{"compound": "pristine (10-10) surface of wurtzite ZnO", "system": "ordered monolayer of the carboxylic acid C13H10O2 (R-COOH → RCOO* + H*, R = biphenyl-4-yl, H* on a surface anion), 2.98 molecules per square nanometre, with 1 in the computational cell", "method": "rev-vdW-DF2", "remark": "this kind of calculation missed its lab check", "coating thickness t (highest atom of the surface before coating to highest atom of the monolayer, H ignored) [Å]": 7.7}
{"compound": "pristine (110) surface of rutile SnO2", "system": "ordered monolayer of the phosphonic acid C12H11O3P (R-PO(OH)2 → RPO3H* + H*, R = biphenyl-4-yl, H* on a surface anion), 2.33 molecules per square nanometre, with 1 in the computational cell", "method": "rev-vdW-DF2", "remark": "this kind of calculation missed its lab check; sensitive to the slab's thickness; protons moved, so the layer isn't quite the equation's product", "coating thickness t (highest atom of the surface before coating to highest atom of the monolayer, H ignored) [Å]": 6.6}
{"compound": "bare CoSi2(111), ending in a Si-Co-Si trilayer", "system": "ordered monolayer of the thiol C10H5F17S (R-SH → RS* + ½ H2, R = 1H,1H,2H,2H-perfluorodecyl), 3.28 molecules per square nanometre, with 2 in the computational cell", "method": "rev-vdW-DF2", "remark": "this kind of calculation missed its lab check", "coating thickness t (highest atom of the surface before coating to highest atom of the monolayer, H ignored) [Å]": 13.2}
{"compound": "bare Ir(111) substrate", "system": "ordered monolayer of the sulfonic acid C4H10O3S (R-SO3H → RSO3* + ½ H2, R = butyl), 5.24 molecules per square nanometre, with 1 in the computational cell", "method": "rev-vdW-DF2", "remark": "this kind of calculation missed its lab check", "coating thickness t (highest atom of the surface before coating to highest atom of the monolayer, H ignored) [Å]": 7.3}
{"compound": "bare θ-TaN(0001), ending in Ta", "system": "ordered monolayer of the amine C6H7N (R-NH2 → RNH2*, R = phenyl), 3.84 molecules per square nanometre, with 2 in the computational cell", "method": "rev-vdW-DF2", "remark": "this kind of calculation missed its lab check; a ring has leant over, and binds through its carbons", "coating thickness t (highest atom of the surface before coating to highest atom of the monolayer, H ignored) [Å]": 4.3}
{"compound": "clean ZrN(100) surface", "system": "ordered monolayer of the phosphonic acid C4H11O3P (R-PO(OH)2 → RPO3H* + ½ H2, R = butyl), 4.77 molecules per square nanometre, with 1 in the computational cell", "method": "rev-vdW-DF2", "remark": "this kind of calculation missed its lab check", "coating thickness t (highest atom of the surface before coating to highest atom of the monolayer, H ignored) [Å]": 7.9}
{"compound": "bare Co(0001) substrate", "system": "ordered monolayer of the carboxylic acid C7HF5O2 (R-COOH → RCOO* + ½ H2, R = pentafluorophenyl), 2.72 molecules per square nanometre, with 1 in the computational cell", "method": "rev-vdW-DF2", "remark": "this kind of calculation missed its lab check", "coating thickness t (highest atom of the surface before coating to highest atom of the monolayer, H ignored) [Å]": 8.3}
{"compound": "clean NiAl(110) surface", "system": "ordered monolayer of the carboxylic acid C7HF5O2 (R-COOH → RCOO* + ½ H2, R = pentafluorophenyl), 4.33 molecules per square nanometre, with 2 in the computational cell", "method": "rev-vdW-DF2", "remark": "this kind of calculation missed its lab check", "coating thickness t (highest atom of the surface before coating to highest atom of the monolayer, H ignored) [Å]": 8.2}
{"compound": "bare Ni(111) substrate", "system": "ordered monolayer of the carboxylic acid C12H25NO2 (R-COOH → RCOO* + ½ H2, R = 11-aminoundecyl), 3.85 molecules per square nanometre, with 1 in the computational cell", "method": "rev-vdW-DF2", "remark": "this kind of calculation missed its lab check", "coating thickness t (highest atom of the surface before coating to highest atom of the monolayer, H ignored) [Å]": 12.8}